DFT results

According to PBEsol, TiSiO4 (P2/c) (at 8 GPa) has a cell volume per atom of 10 Å3/atom.
According to PET-MAD-S 1.6 (machine-learned potential), ordered Ge0.25Si0.75C (Cm) ((001) in-plane biaxial strain of +1%) has a cell volume per atom of 11 Å3/atom.
At the r2SCAN level, Sc4InGaN6 (Pm) (remark: doubtful: it includes the strain energy of another functional's geometry) shows an E_form of -1.4 eV/atom.
At the r2SCAN level, PbSiO3 (Pm-3m) (on the lattice of PbGeO3) shows a shear modulus (VRH average) of 87.74 GPa, a VRH Young's modulus of 216.8 GPa, a C11 of 174.8 GPa, a C12 of 117.5 GPa and a C44 of 177.3 GPa. When unstrained PbSiO3 (amorphous) is measured, the Young's modulus is 44.08 GPa.